[r²SCAN with HSE06 band edges] ScRu on 3C-SiC(110) (remark: this method failed its lab check): E_c − E_F at the interface = 0.61 eV, E_F − E_v at the interface = 1.61 eV
[r²SCAN+rVV10 with HSE06 band edges] hexagonal NbSi2(10-10)/cubic SrTiO3(110) interface (remark: this method failed a lab check: a barrier's change between two metals on one substrate): E_c − E_F at the interface = 0.11 eV, E_F − E_v at the interface = 3.23 eV
[r²SCAN+rVV10 with HSE06 band edges] Im-3m Nb(110) on P63/mmc BN(0001) (remark: this method failed a lab check: a barrier's change between two metals on one substrate): E_c − E_F at the interface = 2.21 eV, E_F − E_v at the interface = 3.31 eV
[r²SCAN with HSE06 band edges] BaSi6/AlN(000-1) interface (remark: this method failed its lab check): E_c − E_F at the interface = 1.49 eV, E_F − E_v at the interface = 4.12 eV
[r²SCAN+rVV10 with HSE06 band edges] P63/mmc Os(0001) on P-3m1 HfS2(0001) (remark: this method failed a lab check: a barrier's change between two metals on one substrate): E_c − E_F at the interface = 0.26 eV, E_F − E_v at the interface = 1.58 eV
[r²SCAN+rVV10 with HSE06 band edges] Pb(111)/Si-terminated La2SiO5(010) (X1 oxyorthosilicate type): E_c − E_F at the interface = 2.22 eV
[r²SCAN with hybrid band edges] amorphous Sc0.6Hf0.4O1.7 deposited on GaN (remark: a learned potential made the glass; this method failed a lab check: barrier for electrons): ΔE_c (barrier for electrons) = 1.791 eV
[r²SCAN+rVV10 with HSE06 band edges] tetragonal TaO2(100)/chalcopyrite-type ZnSnSb2(110) interface (remark: this method failed a lab check: a barrier's change between two metals on one substrate): E_c − E_F at the interface = 0.17 eV, E_F − E_v at the interface = 0.19 eV
[r²SCAN with hybrid band edges] amorphous Ga0.6Al0.4O1.5 deposited on 3C-SiC (remark: a learned potential made the glass; this method failed its lab check): ΔE_c (barrier for electrons) = 0.498 eV, ΔE_v (barrier for holes) = 2.665 eV
[r²SCAN+rVV10 with HSE06 band edges] TaSe2/monolayer ZrS3 (remark: this method failed a lab check: a barrier's change between two contacts, against spectra): E_c − E_F at the interface = 0.92 eV, E_F − E_v at the interface = 1.104 eV
[r²SCAN with HSE06 band edges] ScSi/InGaAs2(001) interface (remark: this method failed a lab check: a barrier's change between two contacts on one III–V crystal; this method failed a lab check: a barrier's change between two nitrides or other such compounds on Si or Ge): E_c − E_F at the interface = -0.41 eV, E_F − E_v at the interface = 0.93 eV
[r²SCAN with HSE06 band edges] C49-TiSi2/InAs(100) interface (remark: this method failed a lab check: a barrier's change between two contacts on one III–V crystal; this method failed a lab check: a barrier's change between two nitrides or other such compounds on Si or Ge): E_c − E_F at the interface = -0.33 eV, E_F − E_v at the interface = 0.58 eV
[r²SCAN with HSE06 band edges] NbC on In2AsP(001) (remark: this method failed a lab check: a barrier's change between two contacts on one III–V crystal; this method failed a lab check: a barrier's change between two nitrides or other such compounds on Si or Ge): E_c − E_F at the interface = -0.09 eV, E_F − E_v at the interface = 0.84 eV
[r²SCAN with HSE06 band edges] TiAl3/6H-SiC(000-1) interface (remark: this method failed its lab check): E_c − E_F at the interface = 2.12 eV, E_F − E_v at the interface = 0.79 eV
[r²SCAN with HSE06 band edges] Zn on AlAs(001) (remark: this method failed a lab check: a barrier's change between two contacts on one III–V crystal; this method failed a lab check: a barrier's change between two nitrides or other such compounds on Si or Ge): E_c − E_F at the interface = 1.02 eV, E_F − E_v at the interface = 0.98 eV
[r²SCAN with HSE06 band edges] TiTe/ZnO(10-10) interface (remark: this method failed its lab check): E_c − E_F at the interface = -0.43 eV, E_F − E_v at the interface = 2.93 eV
[r²SCAN+rVV10 with HSE06 band edges] Ccce AuSn4(001) on P-4m2 AlInAs2(100) [zincblende (110)] (remark: this method failed a lab check: a barrier's change between two metals on one substrate): E_c − E_F at the interface = 0.74 eV, E_F − E_v at the interface = 0.66 eV
[r²SCAN with HSE06 band edges] In/diamond(110) interface (remark: this method failed its lab check): E_c − E_F at the interface = 4.00 eV, E_F − E_v at the interface = 1.29 eV [experiment: In on C (diamond): Schottky barrier for holes 0.81 eV ((001) face, hydrogen-terminated surface, I-V)]
[r²SCAN with HSE06 band edges] Ca on Ge(111): E_c − E_F at the interface = 0.63 eV, E_F − E_v at the interface = 0.02 eV
[r²SCAN with hybrid band edges] amorphous Hf0.9Si0.1O1.45N0.36 deposited on SiGe (remark: a learned potential made the glass; this method failed its lab check): ΔE_c (barrier for electrons) = 1.60 eV, ΔE_v (barrier for holes) = 2.46 eV
[r²SCAN+rVV10 with HSE06 band edges] orthorhombic CaTi2O4(001)/hexagonal AlN(10-10) interface (remark: this method failed a lab check: a barrier's change between two metals on one substrate): E_c − E_F at the interface = 2.26 eV, E_F − E_v at the interface = 3.38 eV
[r²SCAN+rVV10 with HSE06 band edges] Pnma Nb2C(100) on 4H SiC(10-10) (remark: this method failed a lab check: a barrier's change between two metals on one substrate): E_c − E_F at the interface = 1.79 eV, E_F − E_v at the interface = 1.35 eV
[r²SCAN+rVV10 with HSE06 band edges] Bi(0001)/monolayer SnS (remark: this method failed a lab check: a barrier's change between two contacts, against spectra): E_c − E_F at the interface = 0.96 eV, E_F − E_v at the interface = 1.178 eV
[r²SCAN with HSE06 band edges] YPt2/GaP(100) interface (remark: this method failed its lab check): E_c − E_F at the interface = 0.96 eV, E_F − E_v at the interface = 1.27 eV